ScTaGe2Te2 (space group P4mm, #99), Ga_Ge, 1-in-8 replacement by PBEsol => lattice constant a 3.794 Å, lattice constant c 8.398 Å, mean distance from the doped site to its 8 nearest neighbours 2.750 Å, change in volume per atom -0.348 %
MoAl12 (space group Im-3, #204), (001) surface plane, 7.5 Å slab by r2SCAN => density of states within about 0.2 eV of the Fermi level 0.371 states/eV per atom
Si3GeSn2 (space group Imm2, #44) by HSE06 => calculated widest gap near the Fermi level 0.786 eV, calculated gap between filled and empty levels 0.786 eV
VOCl (space group Pmmn), sheet, 2 layers by HSE06 => largest spin moment on one atom 1.876 μB
cotunnite-type CaH2, (010) surface plane, 8.9 Å slab by HSE06@PBE => ionization energy 5.10 eV
GaAl2B3N6 (space group Cm), neutral B vacancy (site 3 of 3), 36-atom cell, from the pure elements by PBEsol => defect formation energy 5.87 eV
AgCu, (001) film, about 9 Å thick, with Ni for the outermost Ag by optB86b-vdW => work function 4.93 eV
lonsdaleite (C) (space group P6_3/mmc, #194), (0001) surface plane, 6.2 Å slab, dangling bonds saturated with H by HSE06@PBE => calculated smallest direct gap 3.369 eV; vs experimental value: bulk C (diamond, Fd-3m): smallest direct gap = 7.3 eV (298 K)